Calculated properties

Ti2TaC3 (Pnma), dilute Sr solute by PBEsol -> Ti-site substitutional solution enthalpy of Sr 5.03 eV, enthalpy of solution of Sr substituting for Ti at the solubility limit 5.15 eV, volume change per Sr atom substituting for Ti 12.2 Å3